4H-SiC (space group P63mc), Rh on Si's site, 4H polytype, charge 0, spin 1/2, on the hexagonal site of Si, about Cs symmetry, nucleus: Rh with 4 C at 1.98 to 2.06 Å, part of the defect and with the most spin by hybrid DFT (HSE06) (remark: transition-metal guests' couplings missed their lab check; the orbital term is left out, and may be large) -> ¹⁰³Rh isotropic hyperfine coupling constant A_iso 21.6 MHz, anisotropic ¹⁰³Rh hyperfine constant b (A∥ = a + 2b) -23.4 MHz